We ran r²SCAN+rVV10 on a Cl atom (bonded to 3 Ru of the surface) of reacted SiCl2 (split into ClSi (on Ru) and Cl (on Ru)) on pristine Ru(0001) (coverage 0.99 per nm²) (remark: other products may be lower) and found that its minimum adsorbate–substrate bond length d(Cl–Ru) is 2.45 Å, its distance from Cl to the farthest surface Ru atom bonded to it is 2.50 Å and its vertical distance above the highest heavy atom of the adsorbate-free surface is 1.9 Å.